A surface Ni atom (bonded to H and 4 Si, and to Si of the adsorbate; 0.1 Å below the adsorbate-free surface's top heavy atom) beside reacted SiH2 (split into SiH (on Ni and Si) and H (on Ni)) on bare NiSi(010), in the setting Pnma, whose b is the shortest axis (coverage 0.89 per nm²) was studied in r²SCAN+rVV10 (remark: the thin slab distorts; the surface is metastable, as it has a lower form; other products may be lower), where its bond length d(Ni-H) equals 1.65 Å, its minimum bond distance r$_{min}$(Ni–Si) equals 2.28 Å, its largest bonded Ni–Si distance equals 2.73 Å and its surface–adsorbate Ni–Si bond length equals 2.40 Å.